Calculations on ZnZr3 (#223) with DFT-r2SCAN yield a formation energy from the elements of -0.12 eV atom⁻¹.